Calculated properties

| compound | symmetry | theory | result |
|---|---|---|---|
| Cs$_{3}$Ce$_{2}$PuTe$_{6}$ | C2/m | HSE06 | computed direct band gap 2.23 eV |
| AuPClF3 | Pnma | r2SCAN+rVV10 | V$_{zz}$(P) -12.4 ×10²¹ V/m²; η of the EFG at P 0.01; V$_{zz}$(Cl) 15.7 ×10²¹ V/m²; η of the EFG at Cl 0.02; absolute value of the nuclear quadrupole coupling constant of chlorine 31.1 MHz; maximum chlorine nuclear quadrupole resonance (NQR) frequency 15.5 MHz |
| Pd$_{6}$AgAu$_{5}$ | P2/m | r²SCAN | ΔH$_{f}$ -0.10 eV per atom |
| TbTc$_{2}$ | P6$_{3}$/mmc | r²SCAN | CIELAB lightness L* 84; a* value 0.00; color parameter b* 2; C* 2 |